* BCT-zinc monoxide, neutral Zn_i center, biaxial ε_∥ = +3% on (001), 32 atoms/cell: DFT-PBEsol greatest distance moved by any host atom 1.437 Å
* Al2NP (space group P3m1, no. 156), neutral Al_i center, simulation box of 36 atoms: DFT-PBE greatest distance moved by any host atom 1.123 Å
* Ga6NP2As3 (space group Cm, no. 8), neutral v_Ga center (site 2 of 6), simulation box of 36 atoms: DFT-r2SCAN greatest distance moved by any host atom 0.368 Å
* ordered Hf0.25Zr0.75O2 (space group I-42m, no. 121), neutral v_O center (next to 2 Zr), simulation box of 24 atoms: DFT-PBE greatest distance moved by any host atom 0.124 Å
* Nb2CSn MAX phase, neutral C_i center, simulation box of 32 atoms: DFT-PBEsol greatest distance moved by any host atom 0.211 Å
* TaNbO5 (space group Pm, no. 6), neutral Nb_i center, +1% biaxial strain in the (001) plane of the ordered structure, 28-atom supercell: DFT-PBEsol greatest distance moved by any host atom 1.022 Å
* W2GeSiO8 (space group Pmmm), neutral O vacancy (next to 2 Si), 36-atom cell: DFT-PBE greatest distance moved by any host atom 0.782 Å
* 2H-MoS2 (space group P63/mmc), neutral Mo interstitial, 24-atom cell: PBE+D3(BJ) greatest distance moved by any host atom 0.955 Å
* Hf2NbN3 (space group Immm, no. 71), neutral H_i center, simulation box of 30 atoms: DFT-PBEsol greatest distance moved by any host atom 0.104 Å
* ordered In0.5Al0.5Sb (space group P-4m2, no. 115), neutral Al_i center, simulation box of 32 atoms: DFT-PBEsol greatest distance moved by any host atom 0.228 Å
* InGaO3 (space group R32, no. 155), neutral H_i center, simulation box of 40 atoms: DFT-PBEsol greatest distance moved by any host atom 0.238 Å
* ordered W0.25Mo0.75S2 (space group Pmm2, no. 25), neutral Mo_i center, simulation box of 24 atoms: PBE+D3(BJ) greatest distance moved by any host atom 0.963 Å
* indium monoantimonide, neutral H_i center, simulation box of 32 atoms: DFT-PBE greatest distance moved by any host atom 0.515 Å
* rock-salt SnTe (space group Fm-3m), neutral Li interstitial, 32-atom cell: DFT-r2SCAN greatest distance moved by any host atom 0.300 Å
* InGa2SbAs2 (space group P3m1, no. 156), neutral Ga_i center, simulation box of 24 atoms: DFT (LDA) greatest distance moved by any host atom 0.140 Å
* La5Bi3 (space group P63/mcm, no. 193), neutral B_i center, simulation box of 32 atoms: DFT-PBE greatest distance moved by any host atom 0.213 Å